Computed values

a shorted capacitor of polar (Pca21) Hf0.5Zr0.5O2 (001) between Ir(001) electrodes, 8 cation planes thick, ordered alloy, fcc Ir strained to fit the film, abrupt single-domain model, polarization counted from cubic fluorite, planes counted from the interface that the polarization points away from; r²SCAN+rVV10 (remark: not checked against measurements; the electrode is strained by up to 7.4%; an electrode reconstructed); local cation–anion polar displacement normal to the interface at cation plane 2 0.31 angstrom; local cation–anion polar displacement normal to the interface at cation plane 3 0.32 angstrom; local cation–anion polar displacement normal to the interface at cation plane 4 0.32 angstrom; local cation–anion polar displacement normal to the interface at cation plane 5 0.33 angstrom; local cation–anion polar displacement normal to the interface at cation plane 6 0.34 angstrom; local cation–anion polar displacement normal to the interface at cation plane 7 0.35 angstrom
(001)-oriented polar orthorhombic Hf0.5Zr0.5O2 (space group Pca2_1) between short-circuited (110)-oriented rhodium electrodes, 8 cation planes thick, ordered alloy, fcc Rh strained to fit the film, abrupt single-domain model, polarization counted from cubic fluorite, polarized from bottom to top, with one O moved from the film's outermost layer into the electrode at the bottom interface, one per 79 Å², neutral cell, planes counted from the interface that the polarization points away from; r²SCAN+rVV10 (remark: not checked against measurements; the moved atom left the layer that it was put in); local cation–anion polar displacement normal to the interface at cation plane 2 0.31 angstrom; local cation–anion polar displacement normal to the interface at cation plane 3 0.32 angstrom; local cation–anion polar displacement normal to the interface at cation plane 4 0.32 angstrom; local cation–anion polar displacement normal to the interface at cation plane 5 0.32 angstrom; local cation–anion polar displacement normal to the interface at cation plane 6 0.33 angstrom; local cation–anion polar displacement normal to the interface at cation plane 7 0.35 angstrom
polar Pca2_1 Hf0.5Zr0.5O2(001) slab between the Ti faces of two TiN(111) electrodes shorted together, 8 cation planes thick, ordered alloy, rock-salt TiN strained to fit the film, abrupt single-domain model, polarization counted from cubic fluorite, with 1 O added for each outermost cation at its top interface, polarized toward the top interface, planes counted from the interface that the polarization points away from; r²SCAN+rVV10 (remark: not checked against measurements); local cation–anion polar displacement normal to the interface at cation plane 2 0.25 angstrom; local cation–anion polar displacement normal to the interface at cation plane 3 0.26 angstrom; local cation–anion polar displacement normal to the interface at cation plane 4 0.26 angstrom; local cation–anion polar displacement normal to the interface at cation plane 5 0.27 angstrom; local cation–anion polar displacement normal to the interface at cation plane 6 0.26 angstrom; local cation–anion polar displacement normal to the interface at cation plane 7 0.26 angstrom
a shorted capacitor of polar (Pca21) Hf0.5Zr0.5O2 (001) between Si-ended WSi2(001) electrodes, 8 cation planes thick, ordered alloy, tetragonal WSi2 strained to fit the film, abrupt single-domain model, polarization counted from cubic fluorite, polarized from bottom to top, with one O moved from the film's outermost layer into the electrode at the bottom interface, one per 53 Å², neutral cell, planes counted from the interface that the polarization points away from; r²SCAN+rVV10 (remark: not checked against measurements); local cation–anion polar displacement normal to the interface at cation plane 2 0.33 angstrom; local cation–anion polar displacement normal to the interface at cation plane 3 0.34 angstrom; local cation–anion polar displacement normal to the interface at cation plane 4 0.34 angstrom; local cation–anion polar displacement normal to the interface at cation plane 5 0.34 angstrom; local cation–anion polar displacement normal to the interface at cation plane 6 0.35 angstrom; local cation–anion polar displacement normal to the interface at cation plane 7 0.36 angstrom
(001)-oriented polar orthorhombic Hf0.5Zr0.5O2 (space group Pca2_1) between short-circuited (110)-oriented tungsten electrodes, 8 cation planes thick, ordered alloy, bcc W strained to fit the film, abrupt single-domain model, polarization counted from cubic fluorite, with 1 O removed for each outermost cation at its top interface, polarized toward the top interface, planes counted from the interface that the polarization points away from; r²SCAN+rVV10 (remark: not checked against measurements); local cation–anion polar displacement normal to the interface at cation plane 2 0.23 angstrom; local cation–anion polar displacement normal to the interface at cation plane 3 0.24 angstrom; local cation–anion polar displacement normal to the interface at cation plane 4 0.24 angstrom; local cation–anion polar displacement normal to the interface at cation plane 5 0.24 angstrom; local cation–anion polar displacement normal to the interface at cation plane 6 0.24 angstrom; local cation–anion polar displacement normal to the interface at cation plane 7 0.23 angstrom
(001)-oriented polar orthorhombic Hf0.5Zr0.5O2 (space group Pca2_1) between short-circuited (110)-oriented molybdenum electrodes, 8 cation planes thick, ordered alloy, bcc Mo strained to fit the film, abrupt single-domain model, polarization counted from cubic fluorite, polarized from bottom to top, with one O vacancy in the outermost layer at the bottom interface, one per 79 Å², neutral cell, planes counted from the interface that the polarization points away from; r²SCAN+rVV10 (remark: not checked against measurements); local cation–anion polar displacement normal to the interface at cation plane 2 0.28 angstrom; local cation–anion polar displacement normal to the interface at cation plane 3 0.29 angstrom; local cation–anion polar displacement normal to the interface at cation plane 4 0.29 angstrom; local cation–anion polar displacement normal to the interface at cation plane 5 0.29 angstrom; local cation–anion polar displacement normal to the interface at cation plane 6 0.29 angstrom; local cation–anion polar displacement normal to the interface at cation plane 7 0.29 angstrom
polar Pca2_1 ZrO2(001) slab between the W faces of two WN(0001) electrodes shorted together, monodomain film of 8 cation layers, abrupt interfaces, WN in the NiAs structure strained to match it, cubic fluorite as the nonpolar reference, layer 1 at the tail of the polarization vector; r²SCAN+rVV10 (remark: not checked against measurements; the electrode is strained by up to 6.8%); local cation–anion polar displacement normal to the interface at cation plane 2 0.26 angstrom; local cation–anion polar displacement normal to the interface at cation plane 3 0.29 angstrom; local cation–anion polar displacement normal to the interface at cation plane 4 0.29 angstrom; local cation–anion polar displacement normal to the interface at cation plane 5 0.30 angstrom; local cation–anion polar displacement normal to the interface at cation plane 6 0.30 angstrom; local cation–anion polar displacement normal to the interface at cation plane 7 0.30 angstrom
polar Pca2_1 Hf0.5Zr0.5O2(001) slab between the O faces of two IrO2(100) electrodes shorted together, 8 cation planes thick, ordered alloy, rutile IrO2 strained to fit the film, abrupt single-domain model, polarization counted from cubic fluorite, polarized from bottom to top, with one O moved from the film's outermost layer into the electrode at the bottom interface, one per 79 Å², neutral cell, planes counted from the interface that the polarization points away from; r²SCAN+rVV10 (remark: not checked against measurements; the defect is spread over several sites; the film became distorted at an interface); local cation–anion polar displacement normal to the interface at cation plane 2 0.12 angstrom; local cation–anion polar displacement normal to the interface at cation plane 3 0.19 angstrom; local cation–anion polar displacement normal to the interface at cation plane 4 0.20 angstrom; local cation–anion polar displacement normal to the interface at cation plane 5 0.20 angstrom; local cation–anion polar displacement normal to the interface at cation plane 6 0.20 angstrom; local cation–anion polar displacement normal to the interface at cation plane 7 0.19 angstrom
a shorted capacitor of polar (Pca21) Hf0.5Zr0.5O2 (001) between Si-ended MoSi2(001) electrodes, 8 cation planes thick, ordered alloy, tetragonal MoSi2 strained to fit the film, abrupt single-domain model, polarization counted from cubic fluorite, polarized from bottom to top, with one O vacancy in the outermost layer at the bottom interface, one per 53 Å², neutral cell, planes counted from the interface that the polarization points away from; r²SCAN+rVV10 (remark: not checked against measurements); local cation–anion polar displacement normal to the interface at cation plane 2 0.33 angstrom; local cation–anion polar displacement normal to the interface at cation plane 3 0.34 angstrom; local cation–anion polar displacement normal to the interface at cation plane 4 0.34 angstrom; local cation–anion polar displacement normal to the interface at cation plane 5 0.34 angstrom; local cation–anion polar displacement normal to the interface at cation plane 6 0.35 angstrom; local cation–anion polar displacement normal to the interface at cation plane 7 0.36 angstrom
a shorted capacitor of polar (Pca21) HfO2 (001) between Pd(111) electrodes, 8 cation planes thick, fcc Pd strained to fit the film, abrupt single-domain model, polarization counted from cubic fluorite, planes counted from the interface that the polarization points away from; r²SCAN+rVV10 (remark: not checked against measurements; the electrode is strained by up to 5.3%; an electrode reconstructed); local cation–anion polar displacement normal to the interface at cation plane 2 0.31 angstrom; local cation–anion polar displacement normal to the interface at cation plane 3 0.32 angstrom; local cation–anion polar displacement normal to the interface at cation plane 4 0.32 angstrom; local cation–anion polar displacement normal to the interface at cation plane 5 0.32 angstrom; local cation–anion polar displacement normal to the interface at cation plane 6 0.33 angstrom; local cation–anion polar displacement normal to the interface at cation plane 7 0.35 angstrom
shorted HfO2 FeCAP (Pca21 phase, (001) orientation) with CoAl(110) on both sides, monodomain film of 8 cation layers, abrupt interfaces, CoAl in the CsCl structure strained to match it, cubic fluorite as the nonpolar reference, layer 1 at the tail of the polarization vector; r²SCAN+rVV10 (remark: not checked against measurements; the electrode is strained by up to 7.3%); local cation–anion polar displacement normal to the interface at cation plane 2 0.33 angstrom; local cation–anion polar displacement normal to the interface at cation plane 3 0.33 angstrom; local cation–anion polar displacement normal to the interface at cation plane 4 0.33 angstrom; local cation–anion polar displacement normal to the interface at cation plane 5 0.34 angstrom; local cation–anion polar displacement normal to the interface at cation plane 6 0.35 angstrom; local cation–anion polar displacement normal to the interface at cation plane 7 0.36 angstrom
polar Pca2_1 Hf0.5Zr0.5O2(001) slab between the Ta faces of two TaN(111) electrodes shorted together, 8 cation planes thick, ordered alloy, rock-salt TaN strained to fit the film, abrupt single-domain model, polarization counted from cubic fluorite, polarized from bottom to top, with one O vacancy in the outermost layer at the bottom interface, one per 79 Å², neutral cell, planes counted from the interface that the polarization points away from; r²SCAN+rVV10 (remark: not checked against measurements; an electrode reconstructed); local cation–anion polar displacement normal to the interface at cation plane 2 0.31 angstrom; local cation–anion polar displacement normal to the interface at cation plane 3 0.32 angstrom; local cation–anion polar displacement normal to the interface at cation plane 4 0.33 angstrom; local cation–anion polar displacement normal to the interface at cation plane 5 0.33 angstrom; local cation–anion polar displacement normal to the interface at cation plane 6 0.33 angstrom; local cation–anion polar displacement normal to the interface at cation plane 7 0.33 angstrom
polar Pca2_1 HfO2(001) slab between the Ta faces of two TaC(111) electrodes shorted together, 8 cation layers thick, rock-salt TaC strained to match the film, abrupt interfaces, single domain, polarization referenced to cubic fluorite, layers numbered from the interface the polarization points away from; r²SCAN+rVV10 (remark: not checked against measurements); local cation–anion polar displacement normal to the interface at cation plane 2 0.29 angstrom; local cation–anion polar displacement normal to the interface at cation plane 3 0.31 angstrom; local cation–anion polar displacement normal to the interface at cation plane 4 0.31 angstrom; local cation–anion polar displacement normal to the interface at cation plane 5 0.32 angstrom; local cation–anion polar displacement normal to the interface at cation plane 6 0.32 angstrom; local cation–anion polar displacement normal to the interface at cation plane 7 0.32 angstrom
SrVO3(001)/Pca2_1-Hf0.5Zr0.5O2(001)/SrVO3(001) heterostructure in short circuit with VO2 electrode termination at both interfaces, 8 cation planes thick, ordered alloy, cubic perovskite SrVO3 strained to fit the film, abrupt single-domain model, polarization counted from cubic fluorite, planes counted from the interface that the polarization points away from; r²SCAN+rVV10 (remark: not checked against measurements; the electrode is strained by up to 6.8%; an electrode reconstructed); local cation–anion polar displacement normal to the interface at cation plane 2 0.27 angstrom; local cation–anion polar displacement normal to the interface at cation plane 3 0.30 angstrom; local cation–anion polar displacement normal to the interface at cation plane 4 0.30 angstrom; local cation–anion polar displacement normal to the interface at cation plane 5 0.30 angstrom; local cation–anion polar displacement normal to the interface at cation plane 6 0.31 angstrom; local cation–anion polar displacement normal to the interface at cation plane 7 0.34 angstrom
(001)-oriented polar orthorhombic HfO2 (space group Pca2_1) between short-circuited (110)-oriented tantalum electrodes, 8 cation planes thick, bcc Ta strained to fit the film, abrupt single-domain model, polarization counted from cubic fluorite, planes counted from the interface that the polarization points away from; r²SCAN+rVV10 (remark: not checked against measurements); local cation–anion polar displacement normal to the interface at cation plane 2 0.30 angstrom; local cation–anion polar displacement normal to the interface at cation plane 3 0.31 angstrom; local cation–anion polar displacement normal to the interface at cation plane 4 0.31 angstrom; local cation–anion polar displacement normal to the interface at cation plane 5 0.31 angstrom; local cation–anion polar displacement normal to the interface at cation plane 6 0.32 angstrom; local cation–anion polar displacement normal to the interface at cation plane 7 0.32 angstrom
a shorted capacitor of polar (Pca21) Hf0.5Zr0.5O2 (001) between RhAl(110) electrodes, 8 cation planes thick, ordered alloy, CsCl-type RhAl strained to fit the film, abrupt single-domain model, polarization counted from cubic fluorite, polarized from bottom to top, with one O vacancy in the outermost layer at the bottom interface, one per 79 Å², neutral cell, planes counted from the interface that the polarization points away from; r²SCAN+rVV10 (remark: not checked against measurements); local cation–anion polar displacement normal to the interface at cation plane 2 0.31 angstrom; local cation–anion polar displacement normal to the interface at cation plane 3 0.32 angstrom; local cation–anion polar displacement normal to the interface at cation plane 4 0.33 angstrom; local cation–anion polar displacement normal to the interface at cation plane 5 0.33 angstrom; local cation–anion polar displacement normal to the interface at cation plane 6 0.34 angstrom; local cation–anion polar displacement normal to the interface at cation plane 7 0.35 angstrom
a shorted capacitor of polar (Pca21) Hf0.5Zr0.5O2 (001) between Pt(110) electrodes, 8 cation planes thick, ordered alloy, fcc Pt strained to fit the film, abrupt single-domain model, polarization counted from cubic fluorite, polarized from bottom to top, with one O moved from the film's outermost layer into the electrode at the bottom interface, one per 79 Å², neutral cell, planes counted from the interface that the polarization points away from; r²SCAN+rVV10 (remark: not checked against measurements; the electrode is strained by up to 5.7%; an electrode reconstructed; the defect is spread over several sites); local cation–anion polar displacement normal to the interface at cation plane 2 0.31 angstrom; local cation–anion polar displacement normal to the interface at cation plane 3 0.32 angstrom; local cation–anion polar displacement normal to the interface at cation plane 4 0.33 angstrom; local cation–anion polar displacement normal to the interface at cation plane 5 0.33 angstrom; local cation–anion polar displacement normal to the interface at cation plane 6 0.34 angstrom; local cation–anion polar displacement normal to the interface at cation plane 7 0.36 angstrom
a shorted capacitor of polar (Pca21) HfO2 (001) between Au(111) electrodes, 8 cation planes thick, fcc Au strained to fit the film, abrupt single-domain model, polarization counted from cubic fluorite, planes counted from the interface that the polarization points away from; r²SCAN+rVV10 (remark: not checked against measurements; an electrode reconstructed); local cation–anion polar displacement normal to the interface at cation plane 2 0.37 angstrom; local cation–anion polar displacement normal to the interface at cation plane 3 0.29 angstrom; local cation–anion polar displacement normal to the interface at cation plane 4 0.30 angstrom; local cation–anion polar displacement normal to the interface at cation plane 5 0.30 angstrom; local cation–anion polar displacement normal to the interface at cation plane 6 0.31 angstrom; local cation–anion polar displacement normal to the interface at cation plane 7 0.34 angstrom
a shorted capacitor of polar (Pca21) Hf0.5Zr0.5O2 (001) between O-ended RuO2(100) electrodes, 8 cation planes thick, ordered alloy, rutile RuO2 strained to fit the film, abrupt single-domain model, polarization counted from cubic fluorite, polarized from bottom to top, with one O moved from the film's outermost layer into the electrode at the top interface, one per 79 Å², neutral cell, planes counted from the interface that the polarization points away from; r²SCAN+rVV10 (remark: not checked against measurements; the moved atom left the layer that it was put in; the defect is spread over several sites; the film became distorted at an interface); local cation–anion polar displacement normal to the interface at cation plane 2 0.08 angstrom; local cation–anion polar displacement normal to the interface at cation plane 3 0.17 angstrom; local cation–anion polar displacement normal to the interface at cation plane 4 0.17 angstrom; local cation–anion polar displacement normal to the interface at cation plane 5 0.18 angstrom; local cation–anion polar displacement normal to the interface at cation plane 6 0.18 angstrom; local cation–anion polar displacement normal to the interface at cation plane 7 0.18 angstrom
LaNiO3(001)/Pca2_1-Hf0.5Zr0.5O2(001)/LaNiO3(001) heterostructure in short circuit with LaO electrode termination at both interfaces, 8 cation planes thick, ordered alloy, cubic perovskite LaNiO3 strained to fit the film, abrupt single-domain model, polarization counted from cubic fluorite, planes counted from the interface that the polarization points away from; r²SCAN+rVV10 (remark: not checked against measurements; the electrode is strained by up to 6.2%; an electrode reconstructed); local cation–anion polar displacement normal to the interface at cation plane 2 0.28 angstrom; local cation–anion polar displacement normal to the interface at cation plane 3 0.28 angstrom; local cation–anion polar displacement normal to the interface at cation plane 4 0.28 angstrom; local cation–anion polar displacement normal to the interface at cation plane 5 0.28 angstrom; local cation–anion polar displacement normal to the interface at cation plane 6 0.28 angstrom; local cation–anion polar displacement normal to the interface at cation plane 7 0.27 angstrom
polar Pca2_1 HfO2(001) slab between the N faces of two TaN(111) electrodes shorted together, 8 cation layers thick, rock-salt TaN strained to match the film, abrupt interfaces, single domain, polarization referenced to cubic fluorite, layers numbered from the interface the polarization points away from; r²SCAN+rVV10 (remark: not checked against measurements; an electrode reconstructed); local cation–anion polar displacement normal to the interface at cation plane 2 0.38 angstrom; local cation–anion polar displacement normal to the interface at cation plane 3 0.38 angstrom; local cation–anion polar displacement normal to the interface at cation plane 4 0.38 angstrom; local cation–anion polar displacement normal to the interface at cation plane 5 0.38 angstrom; local cation–anion polar displacement normal to the interface at cation plane 6 0.40 angstrom; local cation–anion polar displacement normal to the interface at cation plane 7 0.40 angstrom
polar Pca2_1 Hf0.5Zr0.5O2(001) slab between the Ti faces of two TiB2(0001) electrodes shorted together, 8 cation planes thick, ordered alloy, AlB2-type TiB2 strained to fit the film, abrupt single-domain model, polarization counted from cubic fluorite, planes counted from the interface that the polarization points away from; r²SCAN+rVV10 (remark: not checked against measurements); local cation–anion polar displacement normal to the interface at cation plane 2 0.25 angstrom; local cation–anion polar displacement normal to the interface at cation plane 3 0.26 angstrom; local cation–anion polar displacement normal to the interface at cation plane 4 0.26 angstrom; local cation–anion polar displacement normal to the interface at cation plane 5 0.26 angstrom; local cation–anion polar displacement normal to the interface at cation plane 6 0.25 angstrom; local cation–anion polar displacement normal to the interface at cation plane 7 0.22 angstrom